Simulation summary

copper substituted on the Al sublattice at the symmetric (112)[1-10] tilt grain boundary in θ-CuAl2 (solute coverage 1.21 atoms/nm²) was studied in r²SCAN (remark: may include another fault beside the boundary; a lower structure may exist), where its shortest Cu-Al distance equals 2.48 Å, its shortest Cu-Cu distance equals 2.49 Å and its expansion normal to the boundary, relative to the clean one equals -0.05 Å.
A surface Zr atom (bonded to 4 O and 2 F, and to Cl of the adsorbate; 0.9 Å below the adsorbate-free surface's top heavy atom) beside reacted SiMe3Cl (split into C3H9Si (on O) and Cl (on Zr)) on monoclinic ZrO2(001) after fluorination, with 7.5 F atoms/nm² in bridge sites (surface coverage 0.93 nm⁻²) was studied in r2SCAN ΔSCF on r2SCAN+rVV10 geometries (remark: its lab check passed, but had no case like this; its calibration, in a metal, may not carry over; other products may be lower; less sure for a transition metal in a compound), where its core-level Zr 3d5/2 binding energy (from the vacuum level of the adsorbate-free surface, calibrated to one measured line) equals 188.21 eV.
the elementary step SiH2Cl2* → SiHCl2* + H* on CoSi(100) (Co/Si termination, Cl precoverage 8.5 nm⁻²) (slab area 1.17 × 10⁻¹⁴ cm² per cell) was studied in harmonic transition-state theory on RPBE//rev-vdW-DF2 (remark: the surface itself rearranges; it may split as it lands; getting through the layer probably has a higher barrier; the reactant is unbound in this method, so this means little), where its log10 of the forward rate constant in s⁻¹ (200 °C) equals -9.0, its log10 of the forward rate constant in s⁻¹ (300 °C) equals -5.4 and its log10 of the forward rate constant in s⁻¹ (400 °C) equals -2.9.
Within r2SCAN+rVV10, the etch step Cl2(g) → Cl (held as an anion, near the surface but with no covalent bond to it) + Cl (on its neighbour Si), with the surface's Si-Si parted (the first reaction of Cl2 near the Si-Si back bond of (*Si)2(*SiH)SiCl) on Si(100)-(2×1) passivated with one H per dimer atom (two per dimer) (periodic surface cell, 1.18 nm² in area) (remark: this method missed its lab check on barriers; a lower path may exist; a structure isn't fully relaxed; another bond may react more easily) is found to have an activation barrier (from the adsorbed state) of 0.55 eV, a transition-state energy (relative to the separated reactants) of 0.28 eV, a reverse barrier of 0.77 eV and an overall barrier (largest rise from any state to a later one) of 0.55 eV.
Within HSE06 on r2SCAN geometries, an In atom (bonded to 5 O at 2.05 to 2.22 Å) in amorphous In-Ga oxide (In:Ga = 1:2) (defect-free, quenched sample 4) (remark: such values missed their lab check, which had only other elements; a learned potential made the glass) is found to have a quadrupole coupling C_Q of ¹¹⁵In of -206 MHz.
Within HSE06, Zr at the Si site near the interface of orthorhombic Hf0.5Zr0.5O2(100) on a-SiO2 (4-coordinated site (all O) in amorphous SiO2, 1.5 Å away from interface 1) (remark: one site in one model) is found to have a net spin moment (charge state -2) of 0.00 μB, a length of the Zr atom's shortest bond, to O (charge state -2) of 1.908 Å and an intrinsic atomic orbital (IAO) charge of the Zr atom (charge state -2) of 1.52 e.
Within HSE06 on r2SCAN geometries, AlSb (F-43m) at a substitutional Cd doping level of 5.4×10²⁰ cm⁻³ (Al-site dopant fraction x = 3.12%) (periodic impurity array (q = 0), undoped r2SCAN+rVV10 latt. params., w/o SOC) (remark: not checked against measurements) is found to have an energy of the conduction valley at L relative to the band edge (undoped host) of 0.191 eV, a change on doping in the energy of the conduction valley at L relative to the band edge of 0.009 eV, an energy of the conduction valley at Γ relative to the band edge (undoped host) of 0.527 eV and a change on doping in the energy of the conduction valley at Γ relative to the band edge of 0.025 eV.
Within r2SCAN+rVV10, a surface Ga atom (bonded to H and 3 O; 0.1 Å above the adsorbate-free surface's top heavy atom) beside reacted Si2H6 (split into H5Si2 (on O) and H (on Ga)) on bare β-Ga2O3 (010) surface (surface coverage 0.73 nm⁻²) (remark: the surface is metastable, as it has a lower form; other products may be lower) is found to have a bond length Ga-H of 1.53 Å, a shortest bond length Ga-O of 1.84 Å and a longest bond length Ga-O of 1.96 Å.
Within binary-encounter-Bethe (BEB) theory on Hartree-Fock orbitals with an ωB97M-V threshold, gaseous V(CF3)Cl3 (name: trichloro(trifluoromethyl)vanadium) (remark: not checked against measurements) is found to have an electron-impact ionization rate coefficient (Maxwellian electrons, kT = 2 eV) of 1.2e-16 m³/s.
Within optB88-vdW//rev-vdW-DF2, CHC-precovered Rh(111) (4.0 CHC per nm²) with adsorbed H2 (slab area 1.01 × 10⁻¹⁴ cm² per cell) (remark: the same calculation in rev-vdW-DF2 missed its lab check on clean surfaces; the surface itself rearranges; an adsorbed state may be short-lived; it may split as it lands) is found to have a change in adsorption energy from the clean surface (positive if weaker) of 0.15 eV.
the dissociation of adsorbed CF2O into adsorbed CF2 and O on Ir(100) was studied in optB88-vdW//rev-vdW-DF2 (remark: the same calculation in rev-vdW-DF2 missed its lab check), where its activation barrier from the adsorbed reactant equals 0.53 eV and its energy of the transition state relative to the gas-phase reactant equals -0.17 eV.
Within r2SCAN+rVV10, polar orthorhombic (Pca21) HfO2 with Y on 12.5% of the cation sites and compensating vacancies on 3.12% of the O sites ((111) film, εxx = εyy = -2%, single SQS cell (Hf28Y4O62), lowest unconstrained switching pathway found, 32 f.u. switched) is found to have a volume per cation site (at the transition state) of 32.96 Å³ and a calculated band gap (at the transition state) of 3.83 eV.
the reaction HN(CH3)2* → N(CH3)2* + H* on Al-terminated γ-TiAl(110) precovered with 17.5 Al per nm² (slab area 1.37 × 10⁻¹⁴ cm² per cell) was studied in r2SCAN+rVV10//rev-vdW-DF2 (remark: the same calculation in rev-vdW-DF2 missed its lab check on clean surfaces' barriers; the slab's lower magnetic state isn't used), where its activation barrier from the adsorbed reactant equals 0.94 eV, its reverse activation barrier from the separately adsorbed products equals 1.36 eV, its energy of the transition state relative to the gas-phase reactant equals -0.28 eV and its energy of the transition state less that on the clean surface, both relative to the gas equals -0.21 eV.
Within rev-vdW-DF2, OH adsorbed on Mo(110) precovered with 12.5 CO per nm² (1.12 nm² cell) is found to have a net Bader charge on the adsorbate of -0.55 e, a work function change on adsorption of 0.16 eV and a highest harmonic wavenumber of the adsorbate of 3497 cm-1.
A surface W atom (bonded to O and 10 W, and to Si of the adsorbate; 1.1 Å below the adsorbate-free surface's top heavy atom) beside the adsorbed product of the step SiH3(NiPr2) → SiH3* + NiPr2* on W(110), with half a layer of O in threefold hollows (2×1) (coverage 0.88 per nm²) was studied in RPBE ΔSCF on r2SCAN+rVV10 geometries (remark: its lab check passed, but had no case like this; the product may have lower forms), where its core-level W 4f7/2 binding energy (from the Fermi level, calibrated to one measured line) equals 31.31 eV and its core-level W 4f7/2 binding-energy shift (relative to the substrate's own line) equals -0.08 eV.
Within PBEsol ΔSCF on r2SCAN+rVV10 geometries, a surface Al atom (bonded to 3 N and F; 1.8 Å below the adsorbate-free surface's top heavy atom; one of 2 alike) beside reacted HBr (split into Br (on Al) and H (on F)) on AlN(0001), with three F for every four top Al atoms (coverage 1.00 per nm²) (remark: its lab check passed, but had no case like this; the slab has an unscreened polarization field; the slab's own field lowers the top's lines by roughly 0.55 eV against the substrate's; other products may be lower) is found to have a core-level Al 2p3/2 binding-energy shift (relative to the substrate's own line) of 0.91 eV.